[a mean-field microkinetic model on optB88-vdW//rev-vdW-DF2 (worse than guessing on published processes)] W((CH3)3CN)2(N(CH3)2)2/purge/Zn(C2H5)2/purge sequence for thermal ALD of W on W(110), doses: 10 Pa for 2 s then 100 Pa for 10 s, with 5 s purges (remark: this model missed its lab check; the model has no sink for the precursor's carbon, so any that stays limits growth; no growth of W, with solid C favoured; that may be false, as this functional puts deposition too far uphill): net areal density of W atoms added per cycle at 100 °C = 0.00 atoms/nm², net areal density of W atoms added per cycle at 200 °C = 0.00 atoms/nm², net areal density of W atoms added per cycle at 300 °C = 0.00 atoms/nm², net areal density of W atoms added per cycle at 400 °C = 0.00 atoms/nm²